When Fe2 Pt3 Ti1 in #47 is calculated with r²SCAN, the magnitude of m$_s$(Ti) with SOC is 0.53 μB, the magnitude of m$_s$(Fe) with SOC is 3.20 μB and the net spin moment with SOC is 6.23 μB per formula unit.

When Br1 Cs1 I2 Mn1 in #108 is calculated with r2SCAN+U+rVV10, the magnitude of m$_s$(Mn) with SOC is 4.41 μB.

We ran r²SCAN on Co2 Ga1 Hf2 in #71 and found that its magnitude of m$_s$(Co) with SOC is 0.95 μB and its net spin moment with SOC is 1.54 μB per formula unit.

When Ag1 O6 Te1 Ti1 in #15 is calculated with r²SCAN, the magnitude of m$_s$(Ag) with SOC is 0.47 μB.

We ran r²SCAN on Ta3Mo2Fe in P4/mmm and found that its magnitude of m$_s$(Fe) with SOC is 1.86 μB.

We ran r²SCAN on Ca2La3Sn4 in P21/c and found that its magnitude of m$_s$(La) with SOC is 0.10 μB and its net spin moment with SOC is 0.85 μB per formula unit.

We ran r²SCAN on Au1 Ba6 N1 Zn2 in #14 and found that its magnitude of m$_s$(Zn) with SOC is 0.18 μB.

We ran r2SCAN+rVV10 on Al2AmTe4 in P4/nbm and found that its magnitude of m$_s$(Am) with SOC is 6.59 μB and its net spin moment with SOC is 6.86 μB per formula unit.

We ran r²SCAN on Cu2 O5 W1 in #12 and found that its magnitude of m$_s$(Cu) with SOC is 0.63 μB.

When Fr2NaGdCl6 in Fm-3m is calculated with r2SCAN+rVV10, the magnitude of m$_s$(Gd) with SOC is 6.91 μB and the net spin moment with SOC is 6.97 μB per formula unit.

We ran r²SCAN on CrRh5Pt2 in I4/mmm and found that its magnitude of m$_s$(Cr) with SOC is 2.52 μB, its magnitude of m$_s$(Rh) with SOC is 0.35 μB, its magnitude of m$_s$(Pt) with SOC is 0.20 μB and its net spin moment with SOC is 0.53 μB per formula unit.

We ran r2SCAN+rVV10 on Ac3 K4 S8 U1 in #166 and found that its magnitude of m$_s$(U) with SOC is 2.48 μB.

When LiBiCoF6 in P-31c is calculated with r2SCAN+U, the magnitude of m$_s$(Co) with SOC is 2.64 μB.

We ran r2SCAN+U on AcMoO4 in I41/a and found that its magnitude of m$_s$(Mo) with SOC is 0.46 μB.

We ran r2SCAN+U on Ac1 Cs1 O7 W2 in #123 and found that its magnitude of m$_s$(W) with SOC is 0.31 μB.

We ran r²SCAN on Fe4 Pd3 Pt1 in #51 and found that its magnitude of m$_s$(Fe) with SOC is 3.26 μB, its magnitude of m$_s$(Pd) with SOC is 0.36 μB, its magnitude of m$_s$(Pt) with SOC is 0.41 μB and its net spin moment with SOC is 13.97 μB per formula unit.